Calculations on interstitial H near the interface of amorphous SiO2 on β-Ga2O3(-201) (5.2 Å into the β-Ga2O3 from interface 2, bonded to 1 O at charge +1, bonded to 2 Ga at charge -1) with HSE (remark: one site in one model; this method missed its lab check) yield a (+1/-1) charge-state transition level above the valence-band edge of β-Ga2O3 of 3.91 eV, a transition level below conduction band of β-Ga2O3 (+1/-1) of 0.29 eV, a trap energy E_T − E_V for the +1/-1 transition, with respect to the a-SiO2 valence band of 4.31 eV and a trap level (+1/-1) below E_C of a-SiO2 of 3.17 eV.
Calculations on an O vacancy with added 2 H near the interface of amorphous Al2O3 on β-Ga2O3(-201) (0.7 Å into the amorphous Al2O3 from interface 2) with TASK (remark: one site in one model; the passivant doesn't stay bonded at the defect; its depth differs with its charge; the same calculation in HSE06 missed its lab check) yield a (+4/+2) charge-state transition level above the valence-band edge of β-Ga2O3 of 2.18 eV.